BaSrZr2O6 in P4/mmm by LAK (remark: doubtful: it includes the strain energy of another functional's geometry) → energy of formation -3.62 eV per atom
Fe$_{2}$Rh$_{3}$In in P$\bar{3}$m1, no. 164, +0.5% (11$\bar{2}$0) biaxial strain by PBEsol → strain normal to the (11-20) plane -0.473 %